Within r²SCAN, La2Pd3Ga4Al [P-4m2] is found to have a width of hyperbolic range of 0.00 eV and a mean interband ε2 from 800 to 2500 nm of 38.

Within r²SCAN, Cu2IrNi [C2/m] is found to have a width of hyperbolic range of 0.00 eV and a mean interband ε2 from 800 to 2500 nm of 61.

Within r²SCAN, SmCo4B [P6/mmm] is found to have a width of hyperbolic range of 0.00 eV and a mean interband ε2 from 800 to 2500 nm of 47.

Zn15Pt2Sc2 [R-3m] was studied in r²SCAN, where its width of hyperbolic range equals 0.00 eV and its mean interband ε2 from 800 to 2500 nm equals 55.

ordered La2Mg0.5Zn0.5 [P4/mmm] was studied in r²SCAN, where its width of hyperbolic range equals 0.00 eV and its mean interband ε2 from 800 to 2500 nm equals 41.

Zn3Ag2Gd [P6/mmm] was studied in r²SCAN, where its width of hyperbolic range equals 0.00 eV and its mean interband ε2 from 800 to 2500 nm equals 39.

Within r²SCAN, RuNiMg2Ge2 [Ibam] is found to have a width of hyperbolic range of 0.00 eV and a mean interband ε2 from 800 to 2500 nm of 28.

Within r²SCAN, Sr2Ni5Sn4 [C2/m] is found to have a width of hyperbolic range of 0.00 eV and a mean interband ε2 from 800 to 2500 nm of 30.

Ca2Ag3Au [Cm] was studied in r²SCAN, where its width of hyperbolic range equals 0.00 eV and its mean interband ε2 from 800 to 2500 nm equals 26.

Within r²SCAN, Y2Pt12Si7 [P-3] is found to have a width of hyperbolic range of 0.00 eV and a mean interband ε2 from 800 to 2500 nm of 43.

Within r²SCAN, SnYGe [Cmcm] is found to have a width of hyperbolic range of 0.00 eV and a mean interband ε2 from 800 to 2500 nm of 28.

HoPt2Si2 [P4/nmm] was studied in r²SCAN, where its width of hyperbolic range equals 0.00 eV and its mean interband ε2 from 800 to 2500 nm equals 21.

RuNiMoW [Pmmm] was studied in r²SCAN, where its width of hyperbolic range equals 0.00 eV and its mean interband ε2 from 800 to 2500 nm equals 57.

Within r²SCAN, Ag5IrSc6 [Cmmm] is found to have a width of hyperbolic range of 0.00 eV and a mean interband ε2 from 800 to 2500 nm of 19.

Zn7Cu3 [C2/m] was studied in r²SCAN, where its width of hyperbolic range equals 0.00 eV and its mean interband ε2 from 800 to 2500 nm equals 9.9.

Ga2Ag5Mg5 [C2/m] was studied in r²SCAN, where its width of hyperbolic range equals 0.00 eV and its mean interband ε2 from 800 to 2500 nm equals 54.